Y2CBr2 [R-3m] by HSE06+D3 => V/N 24 Å³/atom